First-principles data

We ran PBEsol on Ruddlesden-Popper Ba<sub>2</sub>ZrO<sub>4</sub> (I4/mmm) and found that its lowest q = 0 optical phonon frequency ν<sub>opt</sub> (minus sign if imaginary) is 78.03 cm-1, its orientationally averaged electronic relative permittivity ε<sub>r</sub>,∞ is 4.563, its directionally averaged long-wavelength refractive index is 2.136 and its optical birefringence (extraordinary minus ordinary) is 0.037.
We ran HSE06 on spinel MgTi<sub>2</sub>O<sub>4</sub> (+1% uniaxial strain along [001]) and found that its calculated band gap E<sub>g</sub> is 0.0 eV.
We ran r2SCAN on hafnon (hafnium(IV) silicate) (at 5 GPa) and found that its (V − V<sub>0</sub>)/V<sub>0</sub> is -1.955 %.
When LiAgTe (F-43m) is calculated with PBEsol, the lowest q = 0 optical phonon frequency ν<sub>opt</sub> (minus sign if imaginary) is 123.1 cm-1.
We ran optB88-vdW on Pt<sub>2</sub>IrAg (Pmmm) and found that its ΔH<sub>f</sub> is 0.1 eV/atom.
When CaInO<sub>2</sub>I (C2/m) is calculated with PBEsol, the bulk elastic modulus is 56 GPa.
When PbGe<sub>4</sub>C (I-4m2) (at 3 GPa) is calculated with PBEsol+D3, the near-Fermi-level density of states (DOS, window half-width ≈ 0.2 eV) is 0.292 states/eV per atom.
We ran BEEF-vdW on GaBiO4 (Cmmm) (+4.5% shear strain between [100] and [001]) (remark: doubtful) and found that its lowest q = 0 optical phonon frequency ν<sub>opt</sub> (minus sign if imaginary) is 85.60 cm-1.